Computed values

Calculations on Be on In's site next to P on In's site in zinc-blende InP [F-43m] (charge -1, atom: Be with 4 P at 2.22 Å, part of the defect) with r2SCAN ΔSCF (remark: such values missed their lab check, which had only other elements; one k-point can split like atoms by about 0.3 eV) yield a Be 1s XPS chemical shift vs. Be on the In site (q = -1) of -0.20 eV.
Calculations on the Be(Al)–Te(As) pair in zinc-blende AlAs [F-43m] (charge 0, atom: Be with 3 As at 2.27 Å and 1 Te at 2.54 Å, part of the defect) with PBEsol ΔSCF on r2SCAN geometries (remark: such values missed their lab check, which had only other elements; one k-point can split like atoms by about 0.3 eV) yield a Be 1s XPS chemical shift vs. Be on the Al site (q = -1) of 0.53 eV.
With r2SCAN ΔSCF, we obtain for the Be(Ga)–Te(As) pair in zinc-blende GaAs (charge 0, atom: Be with 3 As at 2.26 Å and 1 Te at 2.51 Å, part of the defect) (remark: such values missed their lab check, which had only other elements; one k-point can split like atoms by about 0.3 eV) a Be 1s XPS chemical shift vs. Be on the Ga site (q = -1) of 0.45 eV.